Simulation summary

At the r²SCAN level, a neutral Al-on-Mg antisite (next to 2 Cu and 10 Mg) in Mg14CuAl (space group P-6m2) (48-atom cell) (remark: doubtful: a reported test of magnetic order or of stability may not show what is said of it) shows a max. displacement of host atoms of 0.697 Å.

According to r²SCAN, the neutral Hf_i defect in ordered Sc7Hf0.5Ti0.5 (space group Amm2) (32-atom cell) has a max. displacement of host atoms of 0.695 Å.

At the r2SCAN+rVV10 level, a neutral Cu interstitial in W2TiMoTe8 (space group Pmm2) (24-atom cell) shows a max. displacement of host atoms of 0.228 Å.

At the r²SCAN level, a neutral C interstitial in Sc3Ga (space group Pm-3m) (32-atom cell) shows a max. displacement of host atoms of 0.023 Å.

At the r²SCAN level, the neutral H_i defect in CCrGaTa (space group P-6m2) (32-atom cell) shows a max. displacement of host atoms of 0.099 Å.

According to GGA-PBEsol, the neutral H_i defect in Mg3MnN3 (space group P-3) (42-atom cell) has a max. displacement of host atoms of 0.079 Å.

At the r²SCAN level, the neutral H_i defect in MgO7Zn6 (space group R3m) (42-atom cell) shows a max. displacement of host atoms of 0.367 Å.

At the r²SCAN level, the neutral La_i defect in BaIr4La8 (space group P-1) (26-atom cell) shows a max. displacement of host atoms of 1.454 Å.